SnGe2(001) slab in I41/amd, d_slab = 4.5 Å, hydrogen termination / r²SCAN+D3(BJ)+SOC (remark: doubtful: it includes the strain energy of another functional's geometry) / surface energy relative to the bulk and H2 molecules: 0.538 J/m²